reaction Al(CH3)2Cl* → Al(CH3)2* + Cl* on Al-terminated θ-CuAl2(001) precovered with 6.8 CH3 per nm², supercell area of 1.46 nm² by harmonic transition-state theory on r²SCAN+rVV10//rev-vdW-DF2 (remark: the same calculation in rev-vdW-DF2 missed its lab check on clean surfaces' barriers; the surface itself rearranges; the layer rearranges into a higher form than its reference, and a lower one may exist; the saddle is mainly another motion than the bond's breaking) → log10(k1/s⁻¹), forward step, T = 200 °C 3.0, log10(k1/s⁻¹), forward step, T = 300 °C 4.4, log10(k1/s⁻¹), forward step, T = 400 °C 5.4, log10 of the backward rate constant in site⁻¹ s⁻¹ at 300 °C and unit coverages 8.5, log10 γ (reaction probability per gas-phase collision with the surface, no blocking by the layer, 300 °C) -7.7
bare α-Al2O3(0001), ligand transfer O* + NbF5 → O-NbF4* + F*, which hands F to a top Al atom (originally bonded to 3 O), 1.37 nm² cell by r²SCAN+rVV10 (remark: not checked against measurements) → initial-state adsorption energy E_ads (negative values indicate binding) -4.57 eV, reaction energy referenced to the separated reactants -4.56 eV
the reaction SiCl2I2* → SiClI2* + Cl* on Si-terminated TiSi(210) (axes b < c < a) by r²SCAN+rVV10//rev-vdW-DF2 (remark: the same calculation in rev-vdW-DF2 missed its lab check; an adsorbate has partly split; it probably has a faster way to split; no saddle was found on the path) → energy barrier of the proposed pathway from the adsorbed reactant 0.28 eV
HfO2 in the amorphous state, reaction Hf-O + H2 → Hf-H + H-O of one molecule with one Hf-O bond, scission of a representative 2.2 Å bond, with 8 O around the attacked hafnium and 3 Hf around the leaving oxygen, whose other bonds lie 103° and 144° from it by r²SCAN on r²SCAN+rVV10 geometries (remark: the same calculation in r2SCAN+rVV10 missed its lab check on reaction energies; a learned potential made the glass; other bonds change too; the search is unsure in glasses with a metal; the attacked bond doesn't fully break) → overall reaction energy from the free gas molecule and guest-free glass to the product (negative if downhill) 2.18 eV
gaseous Mo(O2CH)2, name: bis(formato)molybdenum by B2GP-PLYP-D3(BJ)//ωB97X-D3(BJ) (remark: not checked against measurements; a ground state's spin is unsure) → adiabatic EA with rearrangement of the anion 0.66 eV, anion VDE (rearranged anion structure) 2.67 eV
gallium nitride, interstitial tungsten (W_i), lowest-energy state along the hop path by DD-r²SCAN (remark: the supercell may bias an open shell's anisotropy; not checked against measurements) → lowest diagonal component of the elastic dipole tensor in its principal axes, for charge state +3 and a Fermi level at the valence band edge (positive if it swells the crystal) 17.9 eV, middle of the three eigenvalues of the elastic dipole P, charge state q = +3, Fermi level pinned at the VBM, P > 0 for expansion 31.6 eV, most positive principal value of the elastic dipole tensor for charge state +3, Fermi level pinned at the VBM (positive for an expansive defect) 31.7 eV
unmodified ruthenium (0001), ordered monolayer of the thiol C11H24S (R-SH → RS* + ½ H2, R = undecyl), Γ = 5.29 molecules nm⁻², 1/cell by optB88-vdW on rev-vdW-DF2 geometries (remark: this kind of calculation missed its lab check; such changes were mostly too negative; noisy by about 0.05 eV) → ΔΦ -2.42 eV
tetragonal (P42/nmc) HfO2 with Ba on 3.12% of the cation sites and Nb on 6.25% of the cation sites, stress-free, one quasi-random Hf29Nb2BaO64 cell by hybrid DFT (HSE06) (remark: not checked against measurements; the tetragonal cell is distorted, and is tetragonal only on average) → minimum pseudocubic lattice parameter 5.098 Å, length of the middle pseudocubic axis 5.102 Å, largest of the three pseudocubic cell lengths 5.185 Å
ZnInGaO4 [R3m], Fe on In's site, ordered model, charge +2, 3 unpaired electrons by DFT (r2SCAN) → distance of the iron atom from its nominal lattice position 0.05 Å
Σ5 [001](310) symmetrical tilt boundary in face-centered cubic aluminum by DFT (r2SCAN) → shortest aluminum-aluminum distance 2.57 Å
a free-standing (110) film of 13 cation layers cut from anatase (I41/amd) TiO2, bare by one-shot HSE06 on r²SCAN+rVV10 orbitals and geometries (remark: not checked against measurements; one-shot gaps come out too wide in this compound; the k-mesh can miss a band edge) → mean electron affinity χ of the two faces, referenced to the bulk conduction band minimum 3.96 eV
gas-phase dissociative ionization e⁻ + GaH2Me → GaH2 + CH3⁺ + 2 e⁻ by r²SCAN-D4//ωB97X-D3(BJ) (remark: not checked against measurements) → thermochemical onset at 0 K 13.13 eV